Computed values

Compound & Case & Theory & Remark & Favored charge state with the Fermi energy at the 4H-SiC VBM [e] & q(EF = EC), 4H-SiC [e] \\
\hline
interstitial H near the interface of SiO2 on the polar faces of 4H-SiC & 7.0 Å into the 4H-SiC from interface 2, the C face, (000-1), of 4H-SiC against SiO2, bonded to 1 C + 1 Si at charge +1, bonded to 4 Si at charge -1 & HSE06 & one site in one model; shallow levels aren't counted & 1 & -1 \\